First-principles data

optB88-vdW//rev-vdW-DF2 predicts that dissociation of adsorbed cyclo[C(C)CHCHC(CC)CHCH] into cyclo[C(C)CCHC(CC)CHCH]* and H* on Ru(0001) (remark: the same calculation in rev-vdW-DF2 missed its lab check) has an activation barrier relative to the adsorbed reactant of 1.08 eV.